r²SCAN predicts that BaBe2(PO4)2 (space group P21/c, #14) has a static dielectric constant of 7. HSE predicts that Mg7H10F4 (space group C2/m) has a static dielectric constant of 4.